Computed values

Task: estimate the r²SCAN result for RhNi2Ta (Amm2, #38).
Answer: R(450 nm) 60 %, R(550 nm) 61 %, R(633 nm) 60 % and R(650 nm) 61 %

Q: What does r2SCAN+rVV10 give for SnHgCu2TeSe3 (Cm, #8)?
A: The R(450 nm) is 29 %, the R(550 nm) is 30 %, the R(633 nm) is 30 % and the R(650 nm) is 30 %.